Simulation summary

LDA gives a sheet of ZrSiTe (zirconium silicon telluride) [P4/nmm] (2 layers) (remark: doubtful) a workfunction of 4.92 eV.

GGA-PBEsol predicts that a (110) film of GaAlGe (about 11 Å thick (on the ordered crystal's own axes)) has a unit-cell edge length a of 4.385 Å, a b-axis lattice constant of 6.201 Å, an average nearest-neighbor distance ⟨dNN⟩ of 2.670 Å and a distance between the outermost atomic planes of 9.130 Å.

HISS gives TiRh4Al5 (110) [P4/mmm] (8.3 Å film) (remark: doubtful: it includes the strain energy of another functional's geometry) a γ_surf of 2.15 J/m².

PET-OMat-S (machine-learned potential) gives CaYAgAl [F-43m] a heat of formation of -0.32 eV atom⁻¹.

PBEsol+D3(BJ) gives MgCd2STe2 (010) [Cm] (8.8 Å film) an ionization energy of 5.61 eV.

GGA-PBEsol gives a Pt substitutional on Mg in chalcopyrite magnesium germanium phosphide (1 in 8) an energy of substitution of 0.90 eV.

SOGGA11 predicts that Ga substituting for Sn in Au5Ag5Sn2 [C2/m] (1 in 6) has a DOS near EF (about ±0.4 eV) of 0.293 states/eV per atom.

r2SCAN+rVV10 gives a C substitutional on N (3-fold site) in h-ditungsten trinitride (1 in 24) a unit-cell edge length a of 2.894 Å, a cell length c of 15.36 Å, a mean distance between the dopant and its 3 nearest neighbours of 2.026 Å and a lattice volume change on a per-atom basis of 0.202 %.

r²SCAN gives the (100) surface of MgZnO2 [P-4m2] (8.1 Å film) a γ_surf of 1.33 J/m².

HSE gives H4Mn2P2SO9 [P1] (close pair) (remark: not the ground state; doubtful: it includes the strain energy of another functional's geometry) a pair interaction energy E_int (negative values indicate attraction) of 0.119 eV.

HSE predicts that a Sc substitutional on Ti (next to 8 Ru) in Ti3Nb2Ru6Al [Pmm2] (1 in 6) (remark: doubtful: the average over energy may be far from the value at the Fermi level itself, and can even change the other way) has a DOS near EF (about ±0.4 eV) of 0.191 states/eV per atom.

HISS gives HfAu5 [Cmmm] a computed bandgap of 0.00 eV.